At the r2SCAN+rVV10 with HSE06 band edges level, CaS (100) on CaAgP (10-10) shows a barrier height for holes going from CaS to CaAgP of -2.94 eV and a barrier height for electrons going from CaAgP to CaS of 0.314 eV.
According to r2SCAN+rVV10 with HSE06 band edges, I-42m Cu2CdSnS4(001) on Cmcm La3TaO7(100) has a barrier height for holes going from Cu2CdSnS4 to La3TaO7 of 1.81 eV and a barrier height for electrons going from La3TaO7 to Cu2CdSnS4 of -2.05 eV.
According to r2SCAN+rVV10 with HSE06 band edges, Te (10-10) on PbS (100) has a barrier height for holes going from Te to PbS of -0.0955 eV and a barrier height for electrons going from PbS to Te of -0.127 eV.
At the r2SCAN+rVV10 level, CdTe (110) on top of CuGaS2 (110) shows a W_sep of 0.280 J m⁻², a shortest interfacial contact distance of 2.60 angstrom and a dipole-induced potential shift at the interface of -0.395 eV.
According to r2SCAN+rVV10 with HSE06 band edges, a ThGe (100) contact to CdCN2 (01-12) (remark: this method failed a lab check: a barrier's change between two metals on one substrate) has an n-SBH of 1.82 eV and a p-SBH of 1.78 eV.
According to HSE06 with r2SCAN's spin-orbit shift, a bilayer with MgAl2Se4 on top of PbI2 has a theoretical Eg(PbI2) of 2.54 eV and a theoretical Eg(MgAl2Se4) of 2.10 eV.
At the HSE06 + spin-orbit coupling level, the junction between Si and SiGe (Ge fraction 0.3125), coherently strained to (001)-oriented Si0.78125Ge0.21875 shows a barrier height for electrons going from Si to Si0.6875Ge0.3125 of 0.242 eV, a barrier height for holes going from Si to Si0.6875Ge0.3125 of -0.218 eV, a theoretical Eg(Si) of 0.979 eV and a theoretical Eg(Si0.6875Ge0.3125) of 1.00 eV.
According to r2SCAN+rVV10 with HSE06 band edges, monolayer PdSe2 supported on ZrN (100) (remark: the sheet didn't stay whole; this method failed a lab check: a barrier's change between two contacts, against spectra) has an n-SBH of 1.01 eV and a p-SBH of 1.24 eV.
According to r2SCAN+rVV10 with HSE06 band edges, InI (001) on hexagonal BN (0001) has a barrier height for holes going from InI to BN of 1.92 eV and a barrier height for electrons going from BN to InI of -2.18 eV.
At the r2SCAN+rVV10 with HSE06 band edges level, As2SO6 (001) on cubic GeTe (100) shows a barrier height for holes going from As2SO6 to GeTe of -3.65 eV and a barrier height for electrons going from GeTe to As2SO6 of 1.79 eV.
According to r2SCAN meta-GGA, the (111) surface of FeGa3 (P42/mnm) (no spin) has an electron work function of 4.32 eV.
According to r2SCAN+rVV10 with HSE06 band edges, WSe2 (0001) on YTaO4 (001) has a barrier height for holes going from WSe2 to YTaO4 of 3.42 eV and a barrier height for electrons going from YTaO4 to WSe2 of -0.793 eV.